{"compound": "hydroxylated α-Al2O3(0001) surface with 15.3 nm⁻² of bridging OH", "system": "reaction O-H* + BMe3 → O-BMe2* + CH4 (first ligand exchange), 1.37 nm² cell", "method": "r2SCAN+rVV10", "length of the new B-O bond in the product [Å]": 1.36}